{"formula": "Sc4NbCo5", "sg": "P4/mmm", "case": "(110) surface, 8.7 Å film", "xc": "HISS", "density of electronic states g(E) within roughly 0.2 eV on either side of the Fermi level [states/eV per atom]": 0.325, "spin polarization near EF [%]": 30.02, "largest single-site spin moment (m_max) [Bohr magnetons]": 1.758}
{"formula": "Nb3MoRu", "sg": "Cmcm", "case": "(001) surface, 9.0 Å film", "xc": "PBEsol", "density of electronic states g(E) within roughly 0.2 eV on either side of the Fermi level [states/eV per atom]": 0.792}